C6H6* → c-[CCHCHCHCHCH]* + H* step on the Mo(110) slab; RPBE//rev-vdW-DF2; E_a from the adsorbed reactant: 0.91 eV; E_a,app (from the gas-phase reactant): -0.03 eV
BF* + * → B* + F* on Ir(211), with * a surface site; rev-vdW-DF2 (remark: this method missed its lab check; the barrier may be too low, as DFT didn't follow the whole path); E_a from the adsorbed reactant: 1.66 eV
reaction Rh(MeCp)* → Rh(cyclo[C(CH2)CHCHCHCH])* + H* on Rh(111); rev-vdW-DF2 (remark: this method missed its lab check); E_a from the adsorbed reactant: 0.85 eV
the reaction AlH3(N(CH3)3)* → AlH2(N(CH3)3)* + H* on Al-terminated γ-TiAl(110); optB88-vdW//rev-vdW-DF2 (remark: the same calculation in rev-vdW-DF2 missed its lab check); E_a from the adsorbed reactant: 0.28 eV; E_a,app (from the gas-phase reactant): -1.55 eV
reaction cyclo[CCHCH2CHCHCHCHCH]* → CHCHCHCHCHCH2CHC* on Al-terminated θ-CuAl2(001); optB88-vdW//rev-vdW-DF2 (remark: the same calculation in rev-vdW-DF2 missed its lab check); E_a from the adsorbed reactant: 1.15 eV
CH2CHCCH* → CHCHCCH* + H* on Ru(10-15); r²SCAN+rVV10//rev-vdW-DF2 (remark: the same calculation in rev-vdW-DF2 missed its lab check); E_a from the adsorbed reactant: 0.50 eV; E_a,app (from the gas-phase reactant): -4.10 eV
*CH3CH(CH3)NHCCH → *CH3CH(CH3)NCCH + *H on the Co/Si-terminated CoSi(100) facet; rev-vdW-DF2 (remark: this method missed its lab check); E_a from the adsorbed reactant: 0.85 eV; E_a,app (from the gas-phase reactant): -2.03 eV
Si3H8* → SiH3SiH2SiH2* + H* on Si-terminated TiSi(210) (b < c < a); rev-vdW-DF2 (remark: this method missed its lab check; an adsorbate has partly split; it probably has a faster way to split); E_a from the adsorbed reactant: 0.13 eV